Simulation summary

## KLaTa₂O₇ (No. 38)
HSE06 hybrid DFT results
mean atomic volume: 15 Å³ per atom

## scandium oxysulfide (No. 194)
r2SCAN with independent particles and HSE06's gap, at long wavelengths results
Δn(ω→0) in the IPA: 0.034
n(0) (IPA): 2.36

## K₄RuO₄ (No. 87)
r2SCAN+rVV10 results
density: 3.37 g/cm3
energy relative to competing phases: -31 meV/atom
crystal binding energy relative to isolated atoms: 3.87 eV/atom

## Sc₂B₃C₂ (No. 65)
r2SCAN meta-GGA results
mean atomic volume: 10 Å³ per atom

## Tb₂CF₂ (No. 164)
BSE on r2SCAN results
C K-edge XLD: 1.60 Mb
energy of the first C K-edge peak below the conduction band minimum (BSE): -2.4 eV

## double perovskite NiMnSc₂O₆, gap: own, wavelength: 413, thickness: 200
r2SCAN+U with independent particles and r2SCAN+U's gap results
spread in the absorption edge across light polarizations: 0.05 eV
linear absorption coefficient at a wavelength of 413 nm: 20.80 per μm
maximum theoretical power conversion efficiency (PCE) of a solar absorber layer 200 nm thick: 13.9 %
high-frequency dielectric constant ε∞ in the independent-particle approximation: 6.24

## Mn₆Fe₇ (No. 166)
r2SCAN meta-GGA results
enthalpy of formation: 0.0 eV/atom

## ordered Mg₀.₈₇₅Cd₀.₀₆₂₅Zn₀.₀₆₂₅O (No. 123)
r2SCAN meta-GGA results
r2SCAN phonon thermal conductivity in the a direction at room temperature from Boltzmann transport theory: 15.58 W m-1 K-1
b-axis lattice thermal conductivity at room temperature from the Boltzmann transport equation with r2SCAN: 15.58 W m-1 K-1
lattice thermal conductivity along the c axis at room temperature (BTE, r2SCAN): 15.98 W m-1 K-1
phonon mean-free-path at a normalised accumulated thermal conductivity of 0.5 at room temperature (Peierls–Boltzmann equation, r²SCAN): 166.1 nm
κL (avg., isotopically pure, 300 K, r2SCAN-BTE): 16.20 W m-1 K-1
τ_4ph⁻¹/τ_tot⁻¹ for heat-carrying modes (r2SCAN-BTE, T = 300 K): 4.5 %

## Mg2RuH6 (Fm-3m)
r2SCAN meta-GGA results
density: 3.59 g/cm3
energy relative to competing phases: -94 meV/atom
crystal binding energy relative to isolated atoms: 3.04 eV/atom

## cubic antiperovskite Ca₃BiN
r2SCANh, of the electrons alone, at long wavelengths results
optical birefringence: 0.000
optical index n: 2.974

## orthorhombic Ti₃Sn
DFT (PBEsol) results
magnetic moment: 0.0 μB per atom

## Sn2OF5 (C2/m), (001) surface
r2SCAN+rVV10 results
surface energy per unit area: 0.4 J/m²

## (001) SrBiSe₂F surface (No. 11)
r2SCAN+rVV10 results
ionization potential (IP): 5.5 eV

## (101) YHf₃N₄ surface (No. 12)
r2SCAN meta-GGA results
work function φ: 1.8 eV

## CaLaFeSnO₆ (No. 4)
r2SCAN+U results
maximum local moment m_max: 3.97 μ_B
saturation magnetic polarisation Js: 0.00 T
lowest energy among non-FM spin configurations, referenced to FM: -19 meV per magnetic atom

## Sc₂BC₂ (No. 139)
r2SCAN with the coupling to phonons results
electronic specific heat coefficient γ calculated with r2SCAN: 5.24 mJ/(mol K²)

## K2NiF4-type Ba2RuO4 (I4/mmm)
r2SCAN meta-GGA results
remark: the magnetic order is undecided
magnetic moment: 0.3 μB per atom

## (010) La₂Rh₂Sn surface (No. 15)
r2SCAN meta-GGA results
surface energy per unit area: 0.9 J/m²

## spinel Lu₂MgS₄
r2SCAN meta-GGA results
density: 5.08 g/cm3
energy relative to competing phases: -13 meV/atom
crystal binding energy relative to isolated atoms: 5.32 eV/atom

## MgHfCl6 (P-31c)
r2SCAN+U+rVV10 results
enthalpy of formation: -2.1 eV/atom

## K2PbIn2O6 (C2/m)
AMSET without the carriers' screening of phonons (r2SCAN's bands fitted to HSE06's, with spin-orbit coupling) results
electron mobility at 900 K (AMSET): 8 cm²/(V s)
peak n-type thermoelectric power factor S²σ at 900 K from AMSET: 2.1 μW/(cm K²)
n-type Seebeck coefficient S (10¹⁹ cm⁻³, 900 K, AMSET): -312 uV/K
maximum n-type thermoelectric figure of merit at 900 K for an assumed κL: 0.17
electron drift mobility along the second-best axis at T = 900 K from AMSET: 10 cm²/(V s)
intrinsic electron–polar-phonon scattering rate at 900 K: 480.3 per ps

## HfCoGa5 (P4/mmm), (102) surface, no spin
r2SCAN meta-GGA results
surface energy per unit area: 1.2 J/m²

## Ca₃PN (No. 221)
r2SCAN+rVV10 results
magnetic moment: 0.0 μB per atom

## NaNb2O4 (Pbcm)
r2SCAN, from the Fermi surface results
mean free-carrier plasma frequency ωpl: 1.08 eV